Simulation summary

r2SCAN+U gives quadruple perovskite LaCu3Cr4O12 an energy separation to the next valence band of the same spin of 0.00 eV. DFT (r2SCAN) predicts that Sr2CaPd4In3 (#115) has an atomic volume of 24.5 Å³/atom. DFT (r2SCAN) gives ErMoB3 (#11) a formation energy per atom of -0.69 eV/atom. DFT (r2SCAN) predicts that stannite-type CZGSe has a modulus of rigidity (G) of 30.1 GPa, an elastic modulus (E) of 78.8 GPa, a Poisson's ratio (μ) of 0.31, a ρ of 5.54 g/cc, a K of 68.1 GPa and a universal elastic anisotropy index of 0.82. When it is measured, the density is 5.54 g/cm³ (tetragonal stannite, calculated from X-ray cell). DFT (r2SCAN) predicts that CoCu7 (Fm-3m) has an avg. Bader charge (Co) of 0.17 e and an avg. Bader charge (Cu) of -0.02 e. DFT (r2SCAN) gives ScIrPtIn (#119) a Re ε_r at 633 nm wavelength of 2.6 and an imaginary part of the dielectric constant at a wavelength of 633 nm of 20. r2SCAN+rVV10 shifted to the HSE06 gap gives La3BiTe6 (#36) a long-wavelength limit of the optical refractive index n_∞ of 3.19, a high-frequency dielectric constant ε_∞ of 10.2, a real refractive index (589 nm) of 3.79, a long-wavelength birefringence of 0.316, a Δn at 589 nm of 0.502 and a direct absorption onset at α = 1 μm⁻¹ of 1.51 eV. DFT (r2SCAN) predicts that Ba2PdAl2 (R-3m) has a logarithmic volume derivative of the magnetic moment of -0.79 and a K of 19.2 GPa. r2SCAN+SOC predicts that Ca2PaScBi4 (#10) has a VB spin splitting of 0.00 meV, a linear-in-k valence-band spin-splitting parameter of 0.00 eV Å, a spin-splitting energy ΔE (CB) of 0.00 meV and a conduction-band spin-splitting coefficient α of 0.00 eV Å. r2SCAN shifted to the HSE06 gap gives Np2O2Te (#139) a refractive index at 589 nm (E ⊥ c) of 3.17 and a refractive index along the c axis at 589 nm of 3.19. r2SCAN+rVV10 gives CsAuBr2 (#166) an electron density-of-states effective mass of 0.70 mₑ, a conduction band effective density of states N_c at 300 K of 1.5e+19 cm^-3, a spacing of the two lowest CBs of 2.56 eV, an effective mass of a hole (m*_h) of 2.3 mₑ, a hole DOS effective mass of 4.7 mₑ and an effective density of states in the valence band at 300 K of 2.5e+20 cm^-3. r2SCAN+rVV10 predicts that Eu(SH)I (#186) has a magnetic moment of 1.75 μB per atom.